PBEsol predicts that tetragonal TaV$_2$Co$_5$ (I4/mmm, no. 139) has a density of states N(E) averaged over approximately E$_F$ ± 0.2 eV of 1.023 states/eV per atom, a polycrystalline shear modulus in the Voigt-Reuss-Hill approximation of 112.9 GPa, a Young's modulus E in the Hill approximation of 295.8 GPa, an elastic tensor component C$_{11}$ of 345.5 GPa, an elastic tensor component C$_{12}$ of 225.5 GPa and an elastic tensor component C$_{13}$ of 202.6 GPa. r2SCAN gives tetragonal CaRh$_2$GaSi (P4/nmm, no. 129) a density of states N(E) averaged over approximately E$_F$ ± 0.2 eV of 0.332 states/eV per atom. TM predicts that tetragonal SrPt$_2$GaGe (P4/nmm, no. 129) has a density of states N(E) averaged over approximately E$_F$ ± 0.2 eV of 0.562 states/eV per atom. PBEsol gives Mg6PtGa2 (P-62m) (remark: doubtful) a density of states N(E) averaged over approximately E$_F$ ± 0.2 eV of 0.340 states/eV per atom. HLE17 gives a (001) slab of orthorhombic TaCuGe (Pnma, no. 62) (film 14.7 angstroms in thickness) a density of states N(E) averaged over approximately E$_F$ ± 0.2 eV of 0.403 states/eV per atom. r2SCAN gives hexagonal Sc$_3$RhNi$_2$Sn$_3$ (P-62m, no. 189) a density of states N(E) averaged over approximately E$_F$ ± 0.2 eV of 0.372 states/eV per atom. HSE06 predicts that the (10-10) facet of hexagonal LaScCu₄ (P6/mmm) (slab thickness = 14.6 Å) has a density of states N(E) averaged over approximately E$_F$ ± 0.2 eV of 0.494 states/eV per atom. r2SCAN gives a (110) slab of tetragonal CoNi$_4$ (I4/m, no. 87) (film 7.8 angstroms in thickness) a density of states N(E) averaged over approximately E$_F$ ± 0.2 eV of 1.063 states/eV per atom, a spin polarization near the Fermi level of -71.40 % and a largest local magnetic moment (spin contribution) of 2.055 Bohr magnetons. mBEEF gives a (100) slab of tetragonal YMnFeSi$_2$ (I-4m2, no. 119) (film 7.7 angstroms in thickness) a density of states N(E) averaged over approximately E$_F$ ± 0.2 eV of 0.503 states/eV per atom, a spin polarization near the Fermi level of -3.92 % and a largest local magnetic moment (spin contribution) of 3.517 Bohr magnetons. PBEsol predicts that tetragonal Ir$_3$PtGa$_4$ (P4/mmm, no. 123) has a density of states N(E) averaged over approximately E$_F$ ± 0.2 eV of 0.243 states/eV per atom, a polycrystalline shear modulus in the Voigt-Reuss-Hill approximation of 59.61 GPa, a Young's modulus E in the Hill approximation of 164.5 GPa, an elastic tensor component C$_{11}$ of 388.4 GPa, an elastic tensor component C$_{12}$ of 110.8 GPa and an elastic tensor component C$_{13}$ of 195.3 GPa. PBEsol+SOC predicts that a (100) film of NbPt (about 9 Å thick, with V for the outermost Nb) has a density of states N(E) averaged over approximately E$_F$ ± 0.2 eV of 1.123 states/eV per atom, a largest local magnetic moment (spin contribution) of 0.592 Bohr magnetons and a magnitude of the largest atomic orbital magnetic moment of 0.021 Bohr magnetons. PBEsol predicts that a (110) slab of tetragonal HfPdZn$_4$ (P4/mmm, no. 123) (film 10.6 angstroms in thickness) has a density of states N(E) averaged over approximately E$_F$ ± 0.2 eV of 0.521 states/eV per atom. r2SCAN+D3(BJ) predicts that a (100) slab of tetragonal TiTaCu (P4/nmm, no. 129) (film 8.0 angstroms in thickness) has a density of states N(E) averaged over approximately E$_F$ ± 0.2 eV of 0.860 states/eV per atom. SG4 predicts that a slab model of the (11-20) surface of InAu$_2$SbBi$_2$ (thickness: approx. 9 Å, indexing: ordered cell, substitution: Al for outermost In) has a density of states N(E) averaged over approximately E$_F$ ± 0.2 eV of 0.458 states/eV per atom. r2SCAN+rVV10 gives a (010) slab of orthorhombic PdNiTe (Pnma, no. 62) (film 9.4 angstroms in thickness) a density of states N(E) averaged over approximately E$_F$ ± 0.2 eV of 0.576 states/eV per atom. r2SCAN predicts that a (001) slab of tetragonal Mg$_2$Sc$_2$Zr (I4/mmm, no. 139) (film 11.0 angstroms in thickness) has a density of states N(E) averaged over approximately E$_F$ ± 0.2 eV of 0.940 states/eV per atom. r2SCAN+D3(BJ)-ATM+SOC predicts that a (110) slab of cubic CuAlGe (F-43m, no. 216) (film 4.1 angstroms in thickness) has a density of states N(E) averaged over approximately E$_F$ ± 0.2 eV of 0.238 states/eV per atom. rVV10 predicts that a freestanding sheet of trigonal MnSeTe (P3m1, no. 156) (3 layers thick) has a density of states N(E) averaged over approximately E$_F$ ± 0.2 eV of 0.536 states/eV per atom, a spin polarization near the Fermi level of 23.01 %, a largest local magnetic moment (spin contribution) of 3.111 Bohr magnetons, a magnetocrystalline anisotropy constant times film thickness, K·t (positive for an easy axis) of 4.262 mJ/m² and an orbital contribution to the magnetic moment of the most magnetic element of 0.053 Bohr magnetons. HSE06 predicts that a (001) slab of monoclinic Mg$_4$Co (C2/c, no. 15) (film 7.8 angstroms in thickness) has a density of states N(E) averaged over approximately E$_F$ ± 0.2 eV of 0.353 states/eV per atom, a spin polarization near the Fermi level of 2.49 % and a largest local magnetic moment (spin contribution) of 1.709 Bohr magnetons. r2SCAN gives a (100) slab of monoclinic FeCo$_4$Ni$_8$ (C2/m, no. 12) (film 11.7 angstroms in thickness) a density of states N(E) averaged over approximately E$_F$ ± 0.2 eV of 0.884 states/eV per atom, a spin polarization near the Fermi level of -67.56 % and a largest local magnetic moment (spin contribution) of 3.045 Bohr magnetons. PBEsol gives a (10-10) slab of hexagonal Zr$_3$Ir$_2$RhAl$_3$ (P-62m, no. 189) (film 12.2 angstroms in thickness) a density of states N(E) averaged over approximately E$_F$ ± 0.2 eV of 0.707 states/eV per atom. PBEsol predicts that a (110) slab of monoclinic VNbO$_4$ (C2/m, no. 12) (film 7.3 angstroms in thickness) has a density of states N(E) averaged over approximately E$_F$ ± 0.2 eV of 0.460 states/eV per atom, a spin polarization near the Fermi level of 99.85 % and a largest local magnetic moment (spin contribution) of 1.425 Bohr magnetons. BEEF-vdW gives a (010) slab of monoclinic Y$_3$Sc$_7$ (C2/m, no. 12) (film 9.4 angstroms in thickness) a density of states N(E) averaged over approximately E$_F$ ± 0.2 eV of 2.571 states/eV per atom. HSE06 gives a (100) slab of tetragonal ScV$_2$ (I4/mmm, no. 139) (film 7.9 angstroms in thickness) a density of states N(E) averaged over approximately E$_F$ ± 0.2 eV of 0.693 states/eV per atom. PBEsol predicts that MgLaCu2Al (I-4m2) has a density of states N(E) averaged over approximately E$_F$ ± 0.2 eV of 0.783 states/eV per atom. PBEsol gives a (100) film of Pt8Al (about 8 Å thick ({110} on the underlying cubic axes), with Pd for the outermost Pt) a density of states N(E) averaged over approximately E$_F$ ± 0.2 eV of 1.286 states/eV per atom. HSE06 predicts that a slab model of the (100) surface of Hf$_3$Al$_2$ (~11 Å thick, outermost Al replaced by Ga) has a density of states N(E) averaged over approximately E$_F$ ± 0.2 eV of 0.726 states/eV per atom. HSE06 gives a slab model of the (100) surface of FeIr$_2$Rh (approximately 8 Å in thickness, {110}-oriented with respect to the parent tetragonal axes) a density of states N(E) averaged over approximately E$_F$ ± 0.2 eV of 0.559 states/eV per atom, a spin polarization near the Fermi level of -15.08 % and a largest local magnetic moment (spin contribution) of 3.590 Bohr magnetons. PBEsol gives a slab model of the (11-20) surface of SrLaZn$_2$Si$_2$ (thickness: approx. 8 Å, indexing: ordered cell, substitution: Gd for outermost La) a density of states N(E) averaged over approximately E$_F$ ± 0.2 eV of 0.544 states/eV per atom, a spin polarization near the Fermi level of -1.26 % and a largest local magnetic moment (spin contribution) of 6.946 Bohr magnetons. HSE06 gives a (11-20) slab of rhombohedral CoPtNi$_3$ (R3m, no. 160) (film 3.9 angstroms in thickness) a density of states N(E) averaged over approximately E$_F$ ± 0.2 eV of 0.250 states/eV per atom, a spin polarization near the Fermi level of 1.83 % and a largest local magnetic moment (spin contribution) of 2.258 Bohr magnetons. r2SCAN predicts that the (001) surface of SrMg2Pt (Cmcm) (12.2 Å film) has a density of states N(E) averaged over approximately E$_F$ ± 0.2 eV of 0.504 states/eV per atom. SCAN+rVV10 gives a slab model of the (110) surface of IrCoCuAl (~8 Å thick, outermost Al replaced by Ru) a density of states N(E) averaged over approximately E$_F$ ± 0.2 eV of 0.717 states/eV per atom, a spin polarization near the Fermi level of -0.08 % and a largest local magnetic moment (spin contribution) of 1.859 Bohr magnetons.